Simulation summary

Task: estimate the PBE result for V11MnB6C2 (P2/m).
Answer: unit-cell parameter a 5.636 angstrom, lattice constant b 3.013 angstrom, unit-cell parameter c 11.27 angstrom and β (conventional cell) 90.00 degrees